First-principles data

Calculations on ZnSe [P42/mnm] with revTPSS yield a median energy of the optical transitions of 5.347 eV.

With DFT (PBEsol), we obtain for Na2AlBS4 [C2] a median energy of the optical transitions of 6.405 eV.

Calculations on Te at the Mo position (Te_Mo) (site 1 of 2) in β-magnesium molybdate (1/4 substitution) with DFT (PBEsol) yield a median energy of the optical transitions of 7.405 eV.

Calculations on tungstia [No. 167] with SCAN+rVV10 yield a median energy of the optical transitions of 4.163 eV.

With mTASK, we obtain for Na2AgAsS4 [Pmn21] a median energy of the optical transitions of 7.850 eV.

Calculations on RbAlS2 [No. 15] with WC yield a median energy of the optical transitions of 7.027 eV.

Calculations on c-boron monoarsenide with r2SCAN meta-GGA yield a median energy of the optical transitions of 6.004 eV.

With r2SCAN-L, we obtain for ordered Cs0.5Rb0.5CaAs [No. 99] a median energy of the optical transitions of 3.916 eV.

Calculations on SrSnH6 [No. 148] with HSE06+BSE yield a median energy of the optical transitions of 5.389 eV.

Calculations on KAsF4 [No. 5] with HSE06+BSE yield a median energy of the optical transitions of 9.230 eV.

With r2SCAN meta-GGA, we obtain for RbTl2NbSe4 [No. 121] a median energy of the optical transitions of 4.498 eV.

With LC-ωPBE, we obtain for beta-Zn2V2O7 [C2/m] a median energy of the optical transitions of 12.90 eV.